Computed values

compound	space group	system	method	remark	result
tetragonal GaNbO6Sr2	I4/m, #87	point defect Mg_{Ga}	r2SCAN with HSE06 band edges	-	unpaired electron number in the q = +1 state 0.00; unpaired electron number in the q = 0 state 1; unpaired electron number in the q = -1 state 0.00
monoclinic Ag5S6Sr2Y	C2/m, #12	point defect N_{S}, 4i site at (0.13, 0, 0.45)	r2SCAN with HSE06 band edges	further charges may be stable	unpaired electron number in the q = +1 state 0.00; unpaired electron number in the q = 0 state 1; unpaired electron number in the q = -1 state 0.00
rhombohedral ScSe3Si	R-3, #148	point defect P_{Se}	r2SCAN+rVV10 with HSE06 band edges	-	unpaired electron number in the q = +1 state 0.00; unpaired electron number in the q = 0 state 1; unpaired electron number in the q = -1 state 0.00
orthorhombic I4Na2Pb	Cmmm, #65	point defect V_{I}, 4g site at (0.24, 0, 0)	r2SCAN+rVV10 with HSE06 band edges	further charges may be stable	unpaired electron number in the q = +1 state 0.00; unpaired electron number in the q = 0 state 1; unpaired electron number in the q = -1 state 0.00
AgCd2AlS4	I-42m	Li on Cd's site	r2SCAN with HSE06 band edges	further charges may be stable	unpaired electron number in the q = 0 state 1; unpaired electron number in the q = -1 state 0.00
CuAu-ordered copper aluminum disulfide	-	point defect V_{S}	r2SCAN with HSE06 band edges	-	unpaired electron number in the q = +2 state 0.00; unpaired electron number in the q = 0 state 0.00; unpaired electron number in the q = -1 state 1
alpha-V2O5	Pmmn	interstitial Li	r2SCAN+rVV10 with HSE06 band edges	further charges may be stable	unpaired electron number in the q = +1 state 0.00; unpaired electron number in the q = 0 state 1
monoclinic AlLa2O6Sc	P21/c, #14	point defect Mg_{La}	r2SCAN with HSE06 band edges	-	unpaired electron number in the q = +1 state 0.00; unpaired electron number in the q = 0 state 1; unpaired electron number in the q = -1 state 0.00
monoclinic Ba2GeP2	P21/c, #14	point defect C_{P}, atomic position 4e: 0.24, 0.6, 0.66	r2SCAN+rVV10 with HSE06 band edges	-	unpaired electron number in the q = +1 state 0.00; unpaired electron number in the q = 0 state 1; unpaired electron number in the q = -1 state 0.00
monoclinic AsCu4KS4	P21, #4	point defect Ge_{As}	r2SCAN with HSE06 band edges	further charges may be stable	unpaired electron number in the q = 0 state 1; unpaired electron number in the q = -1 state 0.00
Wadsley–Roth Nb9O25P	I-4, #82	point defect Li_{i}	r2SCAN with HSE06 band edges	further charges may be stable; By its imaginary polar vibration the perfect crystal would distort at 0 K, and these numbers are for the undistorted form	unpaired electron number in the q = +1 state 0.00; unpaired electron number in the q = 0 state 1
tetragonal Ba2HfO4	I4/mmm, #139	point defect Ba_{Hf}	r2SCAN with HSE06 band edges	further charges may be stable	unpaired electron number in the q = 0 state 0.00; unpaired electron number in the q = -1 state 1; unpaired electron number in the q = -2 state 0.00